DFT results

Within HSE06, the (110) surface of Au3In2Bi2 (C2/m) (12.2 Å film) (remark: doubtful: the cells may differ in a second way, such as a distortion that only some of them made, so their differences needn't come from the stated change) is found to have an E_vac − EF of 4.06 eV. The (001) facet of NNb3 (Pnma) (8.1 Å film) was studied in HSE06, where its E_vac − EF equals 3.42 eV. The (100) facet of CuRhSi2Zr (I-4m2) (3.7 Å film) was studied in r2SCAN, where its E_vac − EF equals 4.21 eV. The (110) surface of V3Al (Fm-3m) (4.2 Å film) was studied in vdW-DF-C09, where its E_vac − EF equals 4.17 eV.